DFT results

We ran r²SCAN on Cu$_3$La$_3$Sb$_4$ [I-43d, cubic] and found that its K$_0$ is 74 GPa.

When RuTm$_3$ [Pnma, orthorhombic] is calculated with r²SCAN, the modulus of rigidity (G) is 33 GPa and the elastic modulus is 85 GPa.

We ran r²SCAN on AlZnON [Pmc2$_1$, orthorhombic] and found that its largest principal value of the r2SCAN BTE lattice thermal conductivity tensor at 300 K is 28.95 W/(m K) and its relative increase in r²SCAN κ$_{lat}$ at T = 300 K on removing phonon-isotope scattering is 3.8 %.

We ran phonons at Γ and the response to a field (r2SCAN+rVV10) on Zn$_2$MgTe$_3$ [Cc, monoclinic] and found that its low-frequency dielectric constant used as input to AMSET is 9.2 and its effective polar-optical-phonon (POP) energy is 28 meV.

When Ga$_2$Ti$_6$C [P4/mmm, tetragonal] is calculated with r²SCAN, the volume per atom is 15.2 Å^3/atom.

When ZnPS$_3$ [R-3, rhombohedral] (temperature: 300) is calculated with Boltzmann equation in PET-MAD, on a structure that the potential relaxed and DFT didn't, the Tr(κ$_L$)/3 at 300 K (BTE, ML interatomic potential) is 1.15 W/(m K), the Tr(κ$_L$)/3 of the isotope-pure crystal at 300 K from the phonon Boltzmann equation with an ML interatomic potential is 1.16 W/(m K), the avg. phonon linewidth/frequency (300 K, BTE, ML potential) is 6.98 %, the proportion of lattice thermal conductivity due to interband phonon tunnelling at 300 K (Boltzmann transport, machine-learned interatomic potential) is 17.74 %, the Γ$_{4ph}$/Γ$_{total}$ of heat-carrying modes (300 K, BTE, ML potential) is 9.3 % and the mean free path above which phonons carry half of the heat at 300 K (Boltzmann transport, machine-learned potential) is 11.0 nm.

When Cs2CdSnTe4 [I-42m] is calculated with r2SCAN+rVV10, the density is 5.39 g cm⁻³, the energy relative to competing phases is -26 meV/atom and the cohesion energy is 2.87 eV per atom.

When InY$_3$N [Pm-3m, cubic] is calculated with r2SCAN, quasi-harmonic to first order, the average linear CTE at 300 K (r2SCAN) is 8.93 ppm/K, the mean α$_L$ (r²SCAN, 300–1000 K) is 9.7 ppm/K, the average Grüneisen parameter at 300 K (r2SCAN) is 1.40 and the isochoric temperature derivative of pressure at 300 K from r2SCAN is 2.41 MPa/K.

When Bi$_2$Pt$_2$Cs [I4/mmm, tetragonal] is calculated with r2SCAN+rVV10, the current spin polarisation (positive for majority spin) is 0.00 %, the rms Fermi velocity is 6.78 10⁵ m/s, the smallest principal plasma frequency is 1.15 eV, the product of bulk resistivity and electron mean free path is 18.0 10⁻¹⁶ Ω m², the resistivity times electron mean free path along the axis where the product is smallest is 12.3 10⁻¹⁶ Ω m² and the ρλ figure of merit along the least favorable axis is 211.0 10⁻¹⁶ Ω m².

When Fe5(PO4)4 [P-1] is calculated with HSE06, on the structure from r2SCAN+U, of the electrons alone, at long wavelengths, the refractive index is 1.825 and the birefringence is 0.058.

We ran r2SCAN, Reuss's bound at 300 K on FeCoSi2 [P21] and found that its bulk modulus (Reuss bound) at 300 K calculated with r²SCAN is 218.3 GPa.

When the (001) surface of Fe8Co2Si [C2/m] is calculated with r²SCAN, the surface energy σ is 2.52 J m-2.